Calculated properties

crystal	space group	case	method	result
Si3C	C2/m, No. 12	-	r2SCAN	lattice parameter along the a axis 11.60 Å; lattice constant b 3.423 Å; cell length c 6.152 Å; β angle of the conventional unit cell 100.4 degrees
ZrSiTe	P4/nmm, No. 129	P_Te, 1 in 16	PBE+D3(BJ)	lattice parameter along the a axis 3.722 Å; cell length c 8.747 Å; average nearest-neighbor distance at the 4-coordinate dopant site 2.646 Å; atomic volume change ΔΩ/Ω0 -2.307 %